Computed values

C9H6DyN3O7 [P-1]
functional: r2SCAN+rVV10
K_0: 32 GPa

La4Pd12Au [Im-3m]
functional: DFT-r2SCAN
enthalpy of formation: -0.80 eV per atom

Mg3PdAl3Si2 [P-62m]
functional: DFT-r2SCAN
enthalpy of formation: -0.33 eV per atom

Yb2Co3O8 [C2]
functional: r2SCAN+U
occupation n_2p per O atom: 4.9
mean energy of the filled oxygen 2p states measured from the valence band edge: -3.19 eV